DFT results

Formula; Space group; Case; Functional; Remark; Highest zone-center phonon frequency [cm⁻¹]
chalcopyrite CuBSe2; I-42d; -3% biaxial strain in the (100) plane; DFT-PBEsol; without LO-TO splitting; 608
MgLu3O; Pm-3m; -; DFT-PBEsol; without LO-TO splitting; 379
Cd5S3SeTe; R3m; -; PET-OMat-S (machine-learned potential); without LO-TO splitting; 272
Ni5In; Cmmm; -; DFT-PBEsol; without LO-TO splitting; 270
L21 Co2FeSi; -; +2.25% biaxial strain parallel to (001), zero out-of-plane strain; DFT-PBEsol; without LO-TO splitting; 303
GeSi7C2; R3m; at 6 GPa; DFT-PBEsol; without LO-TO splitting; 772
Ga4In2PSb5; P3m1; -; DFT-PBEsol; without LO-TO splitting; 332
Zr2VFe3; R-3m; at 8 GPa; DFT-PBEsol; without LO-TO splitting; 356
BaSr2Sb2; P-3m1; -; vdW-DF3-opt1; without LO-TO splitting; 129
HfSeH2; Pmn21; -2% strain applied along the [100] axis; PET-OMAD-S (machine-learned potential); without LO-TO splitting; 1447
ZnAlPS; R3m; -; DFT-PBEsol; without LO-TO splitting; 453
MgZnSe2; R3m; -; DFT-PBEsol; without LO-TO splitting; 294
InAl3P3Bi; P3m1; at a pressure of 1.5 GPa; PET-MAD-S 1.6 (machine-learned potential); without LO-TO splitting; 453
Cu2SnGeP4; I-4; -; PET-OMAD-S (machine-learned potential); without LO-TO splitting; 349
NbCr2C2; R-3m; +1.5% strain along [1-100], no Poisson relaxation; DFT-r2SCAN; without LO-TO splitting; 602
MoW3; Immm; -; DFT-PBEsol; without LO-TO splitting; 253
LaSbS2F2; Pmn21; +2.25% biaxial strain in the (001) plane, other dimensions held; DFT-PBEsol; without LO-TO splitting; 367
CdCl2; P3m1; -; r2SCAN+D3(BJ); without LO-TO splitting; 243
Be2Cd2STe3; Pmm2; cell parameters taken from Be2Hg2STe3; DFT-PBEsol; without LO-TO splitting; 488
CaAlF6; Fm-3m; -; HSEsol; without LO-TO splitting; 607
V5Pd; Cmmm; -; MEAM (force field); "doubtful: it relaxed to a cell whose proportions differ from the given one's by over 8%; without LO-TO splitting"; 285
O; Cmme; -; BEEF-vdW; without LO-TO splitting; 1549
SnSi5C4Ge2; P3m1; -; GFN1-xTB (tight binding); without LO-TO splitting; 800
Nb3WMo4; P4/mmm; -; MACE-MPA-0 (machine-learned potential); without LO-TO splitting; 257